Computed values

formula; symmetry; case; theory; distance from the Cr atom to its nearest neighbour, S (charge +2) [Å]; distance from the Cr atom to its nearest neighbour, S (charge +1) [Å]
zinc-blende ZnS; F-43m; Cr_{i} defect; DD-RSH-CAM; 2.54; 2.40